TaTeSe, sheet, +1.6% uniaxial strain in its plane, at right angles to a shortest lattice vector
functional: r2SCAN meta-GGA
density of states within about 0.2 eV of the Fermi level: 0.849 states/eV per atom
energy relative to the unstrained cell: 2.173 meV/atom
uniaxial stress, positive in tension: 1.319 N/m

AgZn2GaO4 [P2/m], +2.4% uniaxial strain along [001], other dimensions held
functional: DFT (PBEsol)
mean distance to the nearest neighbour: 2.028 Å
shortest distance from Ga to its first shell of neighbours: 2.000 Å
longest distance from Ga to its first shell of neighbours: 2.054 Å

ordered LiTa0.5Nb0.5O3 [R3]
functional: r2SCAN meta-GGA
remark: doubtful: it includes the strain energy of another functional's geometry
formation energy: -2.8 eV per atom

HfZrO4 [P-4m2], at 12 GPa
functional: r2SCAN meta-GGA
calculated band gap: 4.8 eV

LaYO3 [P-3m1], +0.8% biaxial strain in the (0001) plane
functional: DFT-LDA
hole mass (harmonic mean over directions): 8.473 m_e
energy relative to the unstrained cell: 1.448 meV/atom
mean in-plane stress, positive in tension: 2.079 GPa

TiSiO4 (titanium orthosilicate) [R-3m], at 4 GPa
functional: DFT (PBE)
volume: 20 Å³ per atom

BaSrZr2O6 [P4/mmm], +3.6% shear strain between [100] and [001]
functional: optB88-vdW
hole mass (harmonic mean over directions): 1.243 m_e

magnesium lanthanum titanium oxide (MgLa2TiO6) [P4/mmm]
functional: DFT (PBEsol)
hole mass (harmonic mean over directions): 0.940 m_e

SnCdSSe, sheet, -1.6% biaxial strain in its plane
functional: SCAN
remark: doubtful
electron affinity: 3.6 eV

titanium tin platinum selenide (TiSn2PtSe8) [C2/m]
functional: r2SCAN meta-GGA
remark: doubtful: the gap is so narrow that the bands may be inverted
electron effective mass: 0.31 electron masses

manganese vanadium phosphide (MnVP2) [Pmn21]
functional: AM05
density of states within about 0.2 eV of the Fermi level: 0.751 states/eV per atom

Cr2SbBr2I [Pmm2]
functional: rev-vdW-DF2
volume: 27 Å³ per atom

La2ScV intermetallic [Pmm2]
functional: PBE+rVV10L
calculated band gap: 0.0 eV

ordered Mg0.5Cd0.25Zn0.25O [P4/mmm], uniaxially strained by +1% along [110]
functional: DFT (PBE)
remark: doubtful: the gap is so narrow that the bands may be crossed or inverted
calculated smallest direct gap: 1.950 eV

lead tin titanium oxide (Pb2SnTiO6) [P4/mmm]
functional: MACE-MPA-0 (machine-learned potential)
elastic constant C44: 80.18 GPa
Poisson's ratio (Hill average): 0.285
longitudinal speed of sound in a polycrystal: 5.628 km/s
transverse speed of sound in a polycrystal: 3.085 km/s
elastic Debye temperature: 432.9 K

zirconium tin selenide (ZrSnSe4) [Cmmm]
functional: r2SCAN meta-GGA
lattice constant a: 9.006 Å
lattice constant b: 9.155 Å
lattice constant c: 3.943 Å
density: 5.372 g/cm³
mean distance to the nearest neighbour: 2.654 Å
shortest distance from Se to its first shell of neighbours: 2.652 Å

ordered Sc0.5In0.5N [P4/mmm]
functional: DFT (PBEsol)
remark: without LO-TO splitting
highest zone-center phonon: 507 cm⁻¹

lithium silver oxide (Li3AgO3) [P42/mnm]
functional: DFT (PBE)
elastic constant C33: 111.4 GPa
elastic constant C44: 29.46 GPa
Poisson's ratio (Hill average): 0.301
longitudinal speed of sound in a polycrystal: 5.551 km/s
transverse speed of sound in a polycrystal: 2.962 km/s
elastic Debye temperature: 444.9 K

InScNP [P3m1], +0.75% (0001) biaxial strain
functional: PET-OMAD-S (machine-learned potential)
lowest optical phonon at the zone centre (negative if imaginary): 94.36 cm⁻¹

Ti3Ag intermetallic [Pm-3m]
functional: r2SCAN meta-GGA
density of states at the Fermi level: 2.129 states/eV per atom
mean Fermi velocity: 1.422 10⁵ m/s
shear modulus (Hill average): 11.64 GPa
Young's modulus (Hill average): 33.83 GPa
elastic constant C11: 155.4 GPa
elastic constant C12: 104.5 GPa

CSi7 [P-43m]
functional: DFT (PBEsol)
bulk modulus: 110 GPa

ordered Zn0.25Cd0.75Te [P-43m]
functional: PBE+D3
volume: 33 Å³ per atom

CoAgAl2 intermetallic [P4/mmm]
functional: DFT (PBEsol)
magnetic moment: 0.1 μB per atom

GeBiSbTe4 [R3m], +1.6% (0001) biaxial strain, out-of-plane dimension fixed
functional: rVV10
mean distance to the nearest neighbour: 3.091 Å
shortest distance from Bi to its first shell of neighbours: 3.127 Å
longest distance from Bi to its first shell of neighbours: 3.413 Å